First-principles data

aqueous SiF2-O in the ring SiF2O(SiH2O)3, before reaction begins at the bond denoted by the dash by ωB97M-V/SMD//B3LYP-D4 → WBI of the Si–O bond to the leaving group 0.77, net atomic charge of the silicon centre from intrinsic atomic orbitals 2.09 e, partial charge on the leaving oxygen from intrinsic atomic orbital analysis -1.02 e, highest occupied MO energy -10.868 eV, LUMO eigenvalue (state may have diffuse character) 0.735 eV
the second transition state in the aqueous cleavage of the Si-O bond of Si(OH)3-OAl(OH)3⁻ (a cluster model of a silicate of Al) by acid hydrolysis with H3O⁺, 3 further explicit waters, etchant at 1 mol/L, associative path; at this point: 2 H transfers by ωB97M-V/SMD//B3LYP-D4 → WBI of the Si–O bond to the leaving group 0.36, net atomic charge of the silicon centre from intrinsic atomic orbitals 1.88 e, partial charge on the leaving oxygen from intrinsic atomic orbital analysis -0.87 e
third intermediate in the aqueous cleavage of the Si-O bond of SiF3-OGe(OH)3 (a cluster model of SiGe's oxide) by acid hydrolysis with H3O⁺, 3 further explicit waters, etchant at 1 mol/L, associative path; at this point: adduct by ωB97M-V/SMD//B3LYP-D4 → WBI of the Si–O bond to the leaving group 0.44, net atomic charge of the silicon centre from intrinsic atomic orbitals 2.04 e, partial charge on the leaving oxygen from intrinsic atomic orbital analysis -0.83 e
the second transition state in the aqueous cleavage of the Si-O bond of SiF3-OSi(OH)2F (a cluster model of SiO2) by HF2⁻, 3 further explicit waters, etchant at 1 mol/L, associative path; at this point: Si-F forms and H transfer by ωB97M-V/SMD//B3LYP-D4 → WBI of the Si–O bond to the leaving group 0.61, net atomic charge of the silicon centre from intrinsic atomic orbitals 2.02 e, partial charge on the leaving oxygen from intrinsic atomic orbital analysis -1.03 e, Wiberg bond index of the forming Si–F bond 0.13